[r2SCAN meta-GGA] V_O + N near the interface of a-HfO2 on a-In3GaZn2O8, 0.5 Å into the a-In3GaZn2O8 from interface 1 (remark: one site in one model; the glass itself may hold the carrier; includes a wider rearrangement of the stack; the same calculation in HSE06 missed its lab check): Et − Ev (+4/+3), a-In3GaZn2O8 = 0.19 eV, Et − Ev (+3/0), a-In3GaZn2O8 = 0.57 eV, Et − Ev (0/-1), a-In3GaZn2O8 = 1.00 eV
[HISS] O vacancy with 2 added H atoms near the amorphous Al2O3/amorphous In3GaZn2O8 interface, 0.4 Å into the a-Al2O3 from interface 1 (remark: one site in one model; a metastable level in HSE06; the passivant doesn't stay bonded at the defect; the same calculation in HSE06 missed its lab check): Et − Ev (+3/+2), a-In3GaZn2O8 = 1.08 eV